AlN(0001) with every outermost Al singly capped (NH2:NH3 = 3:1), following NH2 → Br ligand exchange at 3.0 nm⁻², cell area 1.00 nm² by r²SCAN+rVV10 (remark: a rebuilt layer, which a real surface needn't reach; the polar slab has an unscreened field) => q_Al from Bader analysis before modification, averaged over surface Al that will bond to 1 added Br 2.50 e, ⟨q_Bader⟩ after modification, surface Al coordinated by 1 added Br 2.47 e, d_bb(Al–N), mean over intact back bonds, before modification, surface Al bonded to 1 added Br 1.884 angstrom, ⟨d(Al–N)⟩ of the intact back bonds after modification for surface Al bonded to 1 of the added Br atoms 1.874 angstrom
SiHCl2 adsorbate on the Si termination of CoSi2(111) with an existing CH2CHCH2 adlayer (6.3 CH2CHCH2 nm⁻²), A = 1.12 nm² by RPBE//rev-vdW-DF2 (remark: the same calculation in rev-vdW-DF2 missed its lab check on clean surfaces; the surface itself rearranges; an adsorbed state may be short-lived; the search may have missed a lower arrangement of the layer; it binds differently on the clean surface) => change in adsorption energy relative to the clean surface (positive = weaker binding) 2.01 eV
a free-standing (001) film of 6 cation layers cut from polar orthorhombic (Pca21) Hf0.5Zr0.5O2, polar axis c, Hf and Zr in alternate planes, with 1 × (F⁻ added on the positive face and O replaced by F on the negative face) per 26 Å² cell by HSE06 on r²SCAN+rVV10 geometries (remark: not checked against measurements) => surface energy (mean of both faces, relative to the crystal and free HF and H2O at 0 K) 1.00 J/m2, excess energy over the bulk monoclinic (P21/c) polymorph and free HF and H2O molecules at 0 K 341.5 meV per cation, energy of the uncleaved crystal above the bulk monoclinic phase (space group P21/c) 67.1 meV per cation, ΔE_vac (P+ surface minus P− surface) -0.89 eV
the aqueous conversion of [Co(HO2)2(H2O)3] (trigonal bipyramidal, quartet, ligand bound by 2 O, protonated at O ×2) to [Co(HO2)2(H2O)4] (octahedral, quartet, ligand bound by 2 O, protonated at O ×2), balanced by liquid water; ligand, in any protonation state: peroxide by ωB97M-V/SMD//B3LYP-D4 with 12 explicit outer waters and a learned potential's vibrations (remark: not checked against measurements; unsure by about 10 kJ/mol) => standard-state Gibbs free energy change (25 °C) 1.0 kJ mol⁻¹
amorphous MoO3 with 4.1 OH per nm² (a model of molybdenum's native oxide), (dimethylamino)trimethylsilane adsorbed, 1.46 nm² cell, gas at 10 Pa by transition-state theory on HSE06-D3(BJ)//r²SCAN+rVV10 (remark: not checked against measurements; a lower, reacted state exists; an electron probably moves on adsorption; one patch of a glass that a learned potential made; the adsorbed molecule is an ion) => log10 θ_mol,eq (fractional, non-reactive) at 250 °C -7.7
InGaZnO4 (amorphous, low density, 5.53 g/cm³), O atom (bonded to 1 In, 1 Ga and 1 Zn at 1.83 to 2.16 Å), pristine structure from quench run 7 by HSE06 on r²SCAN geometries (remark: such values missed their lab check; a learned potential made the glass) => ¹⁷O quadrupolar coupling constant C_Q 4.16 MHz
aqueous conversion of [Cd(C2H2N3)(H2O)5]⁺ (octahedral, singlet, ligand bound by 1 ring N) to [Cd(C2H3N3)(OH)(H2O)3]⁺ (trigonal bipyramidal, singlet, ligand bound by 1 ring N, protonated at ring N), balanced by liquid water; ligand, in any protonation state: 1,2,4-triazole by LC-ωPBE-D3(BJ)/SMD//B3LYP-D4 with no outer waters (remark: not checked against measurements) => standard-state Gibbs free energy change (25 °C) 6.3 kJ mol⁻¹
HfO2 in Pca21, interstitial P, with the pure elements as reservoirs by r²SCAN with HSE06 band edges (remark: a lower state may be missing; not checked against measurements) => formation energy (E_F = E_g/2) 4.97 eV, energetically most favorable charge state, Fermi level halfway between VBM and CBM 3 e